Ag_4 on bare Si(100)-p(2×2) featuring buckled surface dimers, no passivation, lowest form found, unreacted with the surface by HSE06+D3(BJ)//r2SCAN+rVV10 (remark: the same calculation in r2SCAN+rVV10 missed its lab check; may include a change of the surface itself; the program warned about an electronic state) → island binding energy per atom with respect to well-separated adatoms (> 0 if bound) 0.13 eV
adsorbed In cluster of size n = 3 on W(110), lowest form found, unreacted with the surface by r2SCAN+rVV10 (remark: this method missed its lab check) → island binding energy per atom with respect to well-separated adatoms (> 0 if bound) 0.16 eV, energy cost of splitting off one atom as an isolated adatom 0.28 eV, average energy per atom needed to remove all atoms of the cluster from the surface to vacuum as free atoms 3.51 eV
Ti_4/ML-MoS2 (ML = monolayer), lowest form found, unreacted with the surface by r2SCAN+rVV10 (remark: this method missed its lab check; rests on an intact structure that is metastable against reacting with the surface) → island binding energy per atom with respect to well-separated adatoms (> 0 if bound) 1.04 eV, energy cost of splitting off one atom as an isolated adatom 0.83 eV, ΔE per atom relative to bulk metal 1.42 eV, average energy per atom needed to remove all atoms of the cluster from the surface to vacuum as free atoms 3.46 eV, dissociation energy into adsorbed 2-atom and 2-atom clusters 2.31 eV
3-atom Co cluster on TiN(111) terminated by a complete NH layer at the positions of the next N layer, lowest form found, unreacted with the surface by r2SCAN+rVV10 (remark: this method missed its lab check; an idealized termination) → island binding energy per atom with respect to well-separated adatoms (> 0 if bound) 0.34 eV, average energy per atom needed to remove all atoms of the cluster from the surface to vacuum as free atoms 3.37 eV
adsorbed Cu cluster of size n = 4 on Mo(110), lowest form found, unreacted with the surface by r2SCAN+rVV10 (remark: this method missed its lab check) → island binding energy per atom with respect to well-separated adatoms (> 0 if bound) 0.27 eV, energy cost of splitting off one atom as an isolated adatom 0.46 eV, ΔE per atom relative to bulk metal 0.11 eV, average energy per atom needed to remove all atoms of the cluster from the surface to vacuum as free atoms 4.02 eV, dissociation energy into adsorbed 2-atom and 2-atom clusters 0.53 eV
Mo_3 cluster on the clean ZrN(100) surface, lowest form found, unreacted with the surface by RPBE (remark: the same calculation in r2SCAN+rVV10 missed its lab check) → island binding energy per atom with respect to well-separated adatoms (> 0 if bound) 1.03 eV, energy cost of splitting off one atom as an isolated adatom 1.38 eV, ΔE per atom relative to bulk metal 2.21 eV, average energy per atom needed to remove all atoms of the cluster from the surface to vacuum as free atoms 3.44 eV
Co_5 cluster on the clean distorted cubic TaN(100) surface, lowest form found, unreacted with the surface by PBEsol (remark: the same calculation in r2SCAN+rVV10 missed its lab check; a soft, vacancy-free slab, unlike the real crystal) → island binding energy per atom with respect to well-separated adatoms (> 0 if bound) 0.74 eV, energy cost of splitting off one atom as an isolated adatom 1.18 eV, ΔE per atom relative to bulk metal 1.18 eV, average energy per atom needed to remove all atoms of the cluster from the surface to vacuum as free atoms 4.64 eV, dissociation energy into adsorbed 3-atom and 2-atom clusters 1.31 eV
a 2-atom Sb cluster on α-cristobalite SiO2(101) with 4.9 F per nm², lowest form found, unreacted with the surface by rev-vdW-DF2 (remark: the same calculation in r2SCAN+rVV10 missed its lab check) → island binding energy per atom with respect to well-separated adatoms (> 0 if bound) 1.62 eV, energy cost of splitting off one atom as an isolated adatom 3.23 eV, average energy per atom needed to remove all atoms of the cluster from the surface to vacuum as free atoms 1.78 eV
4-atom Co cluster on bare W-terminated WC(0001), lowest form found, unreacted with the surface by RPBE (remark: the same calculation in r2SCAN+rVV10 missed its lab check) → island binding energy per atom with respect to well-separated adatoms (> 0 if bound) 0.07 eV, energy cost of splitting off one atom as an isolated adatom 0.00 eV, ΔE per atom relative to bulk metal 0.31 eV, average energy per atom needed to remove all atoms of the cluster from the surface to vacuum as free atoms 4.04 eV, dissociation energy into adsorbed 2-atom and 2-atom clusters 0.42 eV
a 2-atom Ti cluster on bare RuO2(110), lowest form found, including any reaction with the surface by r2SCAN+rVV10 (remark: this method missed its lab check; it reacts with the surface, and a lower structure may well be missing; the slab's magnetism may be an artefact) → island binding energy per atom with respect to well-separated adatoms (> 0 if bound) 0.84 eV, ΔE per atom relative to bulk metal -3.71 eV, average energy per atom needed to remove all atoms of the cluster from the surface to vacuum as free atoms 8.58 eV
adsorbed Sn cluster of size n = 4 on Ta(110), lowest form found, unreacted with the surface by RPBE (remark: the same calculation in r2SCAN+rVV10 missed its lab check) → island binding energy per atom with respect to well-separated adatoms (> 0 if bound) 0.27 eV, energy cost of splitting off one atom as an isolated adatom 0.48 eV, average energy per atom needed to remove all atoms of the cluster from the surface to vacuum as free atoms 3.86 eV, dissociation energy into adsorbed 2-atom and 2-atom clusters 0.53 eV
cluster of 4 rhodium atoms on the ruthenium (0001) surface with a quarter monolayer of oxygen ordered (2×2) in hcp hollow sites, lowest form found, unreacted with the surface by r2SCAN+rVV10 (remark: this method missed its lab check; a larger cell may hold a lower, longer shape; rests on an intact structure that is metastable against reacting with the surface; the program warned about an electronic state; the slab's magnetism may be an artefact) → island binding energy per atom with respect to well-separated adatoms (> 0 if bound) 0.56 eV, energy cost of splitting off one atom as an isolated adatom 0.62 eV
Ir_4 cluster on the clean α-Al2O3(0001) surface, lowest form found, unreacted with the surface by rev-vdW-DF2 (remark: the same calculation in r2SCAN+rVV10 missed its lab check; the flat form isn't level) → island binding energy per atom with respect to well-separated adatoms (> 0 if bound) 2.50 eV, energy cost of splitting off one atom as an isolated adatom 3.64 eV, ΔE per atom relative to bulk metal 2.86 eV, average energy per atom needed to remove all atoms of the cluster from the surface to vacuum as free atoms 4.84 eV, dissociation energy into adsorbed 2-atom and 2-atom clusters 3.48 eV
Ni_4 cluster on the clean MgO(100) surface, lowest form found, unreacted with the surface by rev-vdW-DF2 (remark: the same calculation in r2SCAN+rVV10 missed its lab check) → island binding energy per atom with respect to well-separated adatoms (> 0 if bound) 1.05 eV, energy cost of splitting off one atom as an isolated adatom 1.39 eV, ΔE per atom relative to bulk metal 2.02 eV, dissociation energy into adsorbed 2-atom and 2-atom clusters 1.92 eV
W_6/ML-WSe2 (ML = monolayer), lowest form found, unreacted with the surface by rev-vdW-DF2 (remark: the same calculation in r2SCAN+rVV10 missed its lab check; rests on an intact structure that is metastable against reacting with the surface) → island binding energy per atom with respect to well-separated adatoms (> 0 if bound) 4.13 eV, energy cost of splitting off one atom as an isolated adatom 5.53 eV, dissociation energy into adsorbed 4-atom and 2-atom clusters 6.44 eV
Ni_5/β-Si3N4(0001) (bare surface), lowest form found, unreacted with the surface by rev-vdW-DF2 (remark: the same calculation in r2SCAN+rVV10 missed its lab check; the surface is metastable, as it has a lower form) → island binding energy per atom with respect to well-separated adatoms (> 0 if bound) 0.02 eV, ΔE per atom relative to bulk metal 0.33 eV, dissociation energy into adsorbed 3-atom and 2-atom clusters -0.16 eV